Within PBEsol ΔSCF on r2SCAN+rVV10 geometries, an N atom (in CH6AlN2; bonded to 2 H and N, and to Si of the surface) of the adsorbed product of the step O-AlMe2* + N2H4 → O-AlMe(NHNH2)* + CH4 (earlier: AlMe3 monomer binds at O-H and loses Me as CH4) on SiO₂(101) (α-cristobalite, single SiOH: 4.9 nm⁻²) (coverage 0.61 per nm²) (remark: its lab check passed, but had no case like this; the product may have lower forms) is found to have a core-level N 1s binding energy (from the vacuum level of the adsorbate-free surface, calibrated to one measured line) of 407.14 eV.
Within r2SCAN on HSE06 geometries, the tin-scandium pair (SnHf–ScHf) in m-hafnium oxide (charge 0, spin 1/2, about C1 symmetry, nucleus: O with 3 Hf at 2.03 to 2.16 Å, 2.78 Å from the atom with the most spin) (remark: in a test radical the isotropic part was over 25% off the all-electron value) is found to have an isotropic ¹⁷O hyperfine coupling a of -10.7 MHz and an axial ¹⁷O hyperfine coupling b (A∥ = a + 2b) of -10.9 MHz.